Formula  Symmetry  Case  Functional  Remark  Result
gas-phase reaction WF6 + cyclo[CH2SiH2CH2SiH2] → W(CH2SiH2CH2SiH2F)F5  -  second reactant: a molecular model of a carbosilane ring of two Si; surface modeled: a low-k organosilicate  transition-state theory with Eckart tunneling on r²SCAN-D4//ωB97X-D3(BJ)  not checked against measurements  log10 rate constant (cm3 molecule-1 s-1, 100 °C, high-P limit) -35.7; log10 rate constant (cm3 molecule-1 s-1, 200 °C, high-P limit) -31.3; log10 rate constant (cm3 molecule-1 s-1, 300 °C, high-P limit) -28.5; log10 rate constant (cm3 molecule-1 s-1, 400 °C, high-P limit) -26.4
lanthanum-doped Al0.67Sc0.33N, hexagonal BN-like polymorph with planarity enforced, 16.7% cation-site doping  -  pinned to the wurtzite polymorph's (0001) surface mesh, biaxial in-plane strain of -2%, cation disorder from a single Al24Sc16La8N48 SQS  DFT-r2SCAN  not checked against measurements  energy relative to the wz film 336.6 meV per formula unit
diamond cubic Si  Fd-3m  In_Si–Se_Si center, charge +1, atom: Se with 3 Si at 2.45 Å and 1 In at 2.77 Å, part of the defect  r²SCAN ΔSCF  such values missed their lab check, which had only other elements; one k-point can split like atoms by about 0.3 eV  initial-state term of ΔE_B(Se 3d) (reference: Se on the Si site, defect charge 0) 0.54 eV
Al-terminated RuAl(100) slab with Pt substituted at one Al site 5.8 Å below the surface  -  -  r²SCAN+rVV10 on rescaled rev-vdW-DF2 geometries  the same calculation in rev-vdW-DF2 missed its lab check on pure metals  E_sub (Pt replacing Al, solid Pt and Al as references) 2.00 eV
process e⁻ + Ni(CO)3(PF3) → Ni(CO)2(PF3)⁻ + CO (DEA, gas phase)  -  -  r²SCAN-D4//ωB97X-D3(BJ)  not checked against measurements  thermochemical threshold E_th(0 K) -0.10 eV
N_O defect in a-In-Ga-Zn-O with a cation ratio of In:Ga:Zn = 1:2:1  -  Fermi energy at the conduction band edge, ½N2 and ½O2 reference states, O site formerly bound to Ga (1.84 Å), Zn (1.92 Å), In (2.10 Å)  DD-PBE0  a learned potential made the glass; not checked against measurements, and a related check on crystals missed; one site in one model  E_f (q = +1) 6.58 eV
gas-phase reaction SiCl(CH3)3 + Si(OH)(OSiH3)3 → Si(CH3)3(OSi(OSiH3)3) + HCl  -  second reactant: a molecular model of a lone silanol; surface modeled: silica  ωB97M-V//ωB97X-D3(BJ)  not checked against measurements  enthalpy of reaction at 298 K -20.6 kJ mol⁻¹; ΔG_r at 1 bar and 100 °C -3.1 kJ mol⁻¹; ΔG_r at 1 bar and 200 °C 2.4 kJ mol⁻¹; ΔG_r at 1 bar and 300 °C 8.0 kJ mol⁻¹; ΔG_r at 1 bar and 400 °C 13.6 kJ mol⁻¹
SiBr3N(CH3)2* → N(CH3)2* + SiBr3* on Si-terminated TaSi2(10-12)  -  -  optB88-vdW//rev-vdW-DF2  not checked against measurements  ΔE_rxn (species adsorbed separately) -0.95 eV
cubic diamond (C)  -  Be_C center, ground-state structure at each charge state q  DFT-r2SCAN  -  principal value of the isotropic elastic dipole tensor, P, for q = -2 and E_F = E_VBM (positive = expansive) 11.5 eV
a-InGaZnO4 (low density, 4.75 g/cc)  -  Zn atom (neighbours O at 1.84, 1.85 and 1.93 Å; nearest metal In at 2.95 Å; 3.83 Å from the defect) at interstitial H (charge +1; as a hydroxyl; nearest metals In at 2.6 Å, In at 2.6 Å, Zn at 3.7 Å, Zn at 3.7 Å and Zn at 3.8 Å)  HSE06 ΔSCF on r²SCAN geometries  not checked against measurements; a learned potential made the glass; without the cell's charged background, about 0.2 eV higher per unit of positive charge  Zn 2p chemical shift in binding energy, referenced to the average of all Zn sites in the defect-free film 0.73 eV
amorphous SiO2 with 4.1 Si-CH3 per nm²  -  etch step (*O)3Si(CH3) + HF(g) + HF(g) → (*O)3SiF + CH4(g) + HF(g) (HF replacing CH3, with a second HF as the proton's relay), at the Si that starts bonded to O at 1.62, O at 1.64, O at 1.67 and C at 1.85 Å, whose 1.85 Å bond breaks, 1.45 nm² cell  HSE06-D3(BJ)//r²SCAN+rVV10 with a CCSD(T) cluster correction  not checked against measurements; may include the release of crowding strain; one patch of a glass that a learned potential made; one site of one small amorphous model  ΔE_rxn with reactants and products at infinite separation -1.66 eV; relative energy of the adsorbed product state (separated reactants = 0) -2.05 eV; energy required to desorb both gaseous products 0.39 eV
Al atom dissolved interstitially in amorphous ZrSiO4  -  total charge +1, sample mean over the set of cells  PBEsol on r²SCAN geometries  not checked against measurements; a learned potential made the glass; charge or spin leaves the guest in some cells; an electronic state is unsure  activation barrier for moving 10 Å from the ground-state site 3.40 eV
tetragonal HfO2  -  Pd_Hf center  DFT-HSE06  this charge state isn't settled  shortest Pd–O bond length, q = -1 1.95 Å; displacement of Pd from the lattice site in charge state -1 0.33 Å; shortest Pd–O bond length, q = -2 1.94 Å; displacement of Pd from the lattice site in charge state -2 1.00 Å; shortest Pd–O bond length, q = -3 2.08 Å; displacement of Pd from the lattice site in charge state -3 0.92 Å
Ru(0001) slab carrying a complete H adlayer in the fcc hollows  -  reaction H2 → H* + H*, 1.01 nm² supercell  r²SCAN+rVV10  this method missed its lab check on barriers  surface reaction barrier starting from the adsorbed state 0.73 eV; transition-state energy referenced to the reactants at infinite separation 0.69 eV
amorphous indium gallium zinc oxide with an atomic ratio of In:Ga:Zn = 3:1:1  -  O atom (neighbours Ga at 1.80 Å (which has 4 O), Zn at 1.94 Å (4 O), In at 2.12 Å (5 O); 2.45 Å from the defect) at interstitial H (charge -1; as H on metal; nearest metals Ga at 1.6 Å, Ga at 2.1 Å, Ga at 3.1 Å, In at 3.2 Å and In at 3.2 Å)  HSE06 on r²SCAN geometries  such values missed their lab check; a learned potential made the glass; usually not the lowest form at this charge  ¹⁷O QCC (C_Q) 4.28 MHz; electric-field-gradient (EFG) asymmetry η 0.57
amorphous In2O3  -  O atom (bonded to 3 In; 1.64 Å from the defect) at interstitial H (charge +1; as a hydroxyl; nearest metals In at 2.5 Å, In at 2.5 Å, In at 2.7 Å, In at 2.8 Å and In at 2.9 Å)  DFT-r2SCAN  such values missed their lab check; a learned potential made the glass  ¹⁷O QCC (C_Q) 3.72 MHz; electric-field-gradient (EFG) asymmetry η 0.68